Calculated properties

HfPtSe2Te2, sheet, +1.5% biaxial strain in its plane / rSCAN (remark: doubtful) / IP 5.34 eV
InB₄P₅ (Cm, no. 8) / LAK (remark: doubtful: it includes the strain energy of another functional's geometry) / E_f -0.20 eV per atom
MnVSb₂Br₂ (Pm, no. 6), lattice fixed to that of MnVAs₂Br₂ / LDA / electronic density of states near the Fermi level (within about 0.2 eV) 0.665 states/eV per atom / DOS spin polarization near EF -9.34 % / largest atomic spin magnetic moment 1.070 Bohr magnetons
YSc5GaN7 (Cm) / PBEsol (remark: doubtful: the gap is so narrow that the bands may be inverted) / mh* (harmonic average over directions) 0.555 m0